the study of doping limits (r2SCAN, against HSE06's band edges) predicts that Cu2ZnGeSe4 (space group I-4) has an n-type pinning energy below the CBM of 0.41 eV and a p-type doping limit above the VBM of 0.12 eV.